Computed values

Sb1 Se1 Te2 Y1, nanosheet by DFT-r2SCAN → theoretical band gap 1.39 eV
zirconium(IV) oxide (ZrO2) (space group P42/nmc, tetragonal), +0.75% biaxial strain in the (110) plane by DFT-PBE → energy relative to the unstrained cell 1.175 meV/atom, mean in-plane stress, positive in tension 2.542 GPa